First-principles data

| crystal | symmetry | system | method | remark | result |
|---|---|---|---|---|---|
| θ-aluminum(III) oxide | C2/m | complex formed by Si incorporated on the Al sublattice and Ga incorporated on the Al sublattice (Si(Al)–Ga(Al)), charge 0, spin 1/2, on the Al site with 4 O at a mean 1.77 Å and the Al site with 4 O at a mean 1.77 Å, about C1 symmetry, nucleus: O with 1 Si at 1.72 Å and 3 Al at 1.99 to 2.13 Å, 1.72 Å from the atom with the most spin | PBEsol on HSE06 geometries | this charge is never the stable one | isotropic ¹⁷O hyperfine coupling a -84.3 MHz; axial ¹⁷O hyperfine coupling b (A∥ = a + 2b) -6.29 MHz; quadrupole coupling eQVzz/h of ¹⁷O -3.28 MHz; net spin on the atom (in its Voronoi cell) 0.056 electrons |
| m-zirconium(IV) oxide | - | complex formed by the O vacancy and La incorporated on the Zr sublattice (V(O)–La(Zr)), charge -2, spin 1/2, on the O site with 3 Zr at a mean 2.09 Å, about C1 symmetry, nucleus: O with 4 Zr at 2.11 to 2.46 Å, 2.46 Å from the atom with the most spin | HSE06 | - | isotropic ¹⁷O hyperfine coupling a -6.12 MHz; axial ¹⁷O hyperfine coupling b (A∥ = a + 2b) -0.97 MHz; quadrupole coupling eQVzz/h of ¹⁷O -0.80 MHz; field-gradient asymmetry η 0.33; net spin on the atom (in its Voronoi cell) 0.011 electrons; net s spin on the atom (in its PAW sphere) 0.001 electrons |